First-principles data

YAg5Se4 (Immm) / hybrid DFT (HSE06) / theoretical lowest direct bandgap: 0.55 eV / theoretical SOC-corrected band gap: 0.53 eV / theoretical min. direct gap (incl. SOC): 0.53 eV
rhombohedral sodium barium strontium bromide (Na2BaSrBr6) (R3, no. 146) / hybrid DFT (HSE06) / theoretical lowest direct bandgap: 5.64 eV / theoretical SOC-corrected band gap: 5.49 eV / theoretical min. direct gap (incl. SOC): 5.49 eV
rhombohedral sodium calcium hafnium oxide (Na2CaHf3O8) (R3m, no. 160) / hybrid DFT (HSE06) / theoretical lowest direct bandgap: 5.98 eV / theoretical SOC-corrected band gap: 5.76 eV / theoretical min. direct gap (incl. SOC): 5.95 eV
tetragonal silver cobalt fluoride (Ag5CoF8) (I-4, no. 82) / hybrid DFT (HSE06) / theoretical lowest direct bandgap: 1.44 eV